1. rutile GeO2 (space group P42/mnm), interstitial H, charge +1: PBEsol distance between H and its nearest Ge neighbour 2.29 angstrom, H–Ge stretching force constant for the nearest Ge atom 3.0 eV/Å², hydrogen–oxygen separation for the 5th to 6th closest neighbouring oxygen atoms 2.30 angstrom, bond-stretching force constant k between H and its 5th through 6th closest O atoms -0.4 eV/Å², d(H–Ge) for the 2nd–3rd nearest Ge atoms 2.43 angstrom, bond-stretching force constant between hydrogen and each of its 2nd to 3rd closest germanium atoms 2.4 eV/Å²